HSE predicts that MgGa2HfO6 (R3) has a calculated band gap Eg of 5.44 eV.
HSE gives SrAgAsO4 (Cmcm) a calculated band gap Eg of 3.12 eV.
HSE predicts that La2Co4Sb3As (Amm2) (remark: doubtful: it relaxed to a cell whose proportions differ from the given one's by over 8%) has a calculated band gap Eg of 0.00 eV.
HSE predicts that InGaAlP3 (C2221) has a calculated band gap Eg of 2.26 eV.
GGA-PBEsol predicts that InSbO2 (R-3m) has a calculated band gap Eg of 0.00 eV.
r²SCAN predicts that PbZrF6 (Fm-3m) has a calculated band gap Eg of 5.93 eV.
LDA (VWN) predicts that ZrNiAl-type LaPdSn has a calculated band gap Eg of 0.00 eV.
DD-r2SCANH gives CaHAs (Pnma) a calculated band gap Eg of 1.54 eV.
HSEsol gives Be5STe4 (R3m) (+2% biaxial strain in the (10-10) plane, other dimensions held) a calculated band gap Eg of 2.27 eV.
HSE gives TiSi3Ge4 (Pm) a calculated band gap Eg of 0.00 eV.
r2SCAN+SOC gives FrKF2 (R-3m) (-1.2% biaxial strain in the (0001) plane) a calculated band gap Eg of 5.74 eV.
LDA (VWN) gives Sn2CuIn (P4/mmm) (on the lattice of Ag2CuIn) a calculated band gap Eg of 0.00 eV.